{"compound": "Pt5P2", "space_group": "C2/c", "method": "r2SCAN meta-GGA", "bulk modulus [GPa]": 216}
{"compound": "ScMnO3", "space_group": "P6_3cm", "method": "r²SCAN+U", "mean Bader charge (Mn) [e]": 1.80, "mean Bader charge (Sc) [e]": 2.13, "mean Bader charge (O) [e]": -1.31}
{"compound": "Fr2TeBr4Cl2", "space_group": "I4/mmm", "method": "r²SCAN+rVV10", "nearest neighbours (Te–Cl) [Å]": 2.56, "nearest neighbours (Te–Br) [Å]": 2.72, "nearest neighbours (Fr–Cl) [Å]": 3.82}
{"compound": "cubic Cr3B7O13Cl", "method": "HSE06 hybrid DFT", "calculated least direct gap [eV]": 4.62}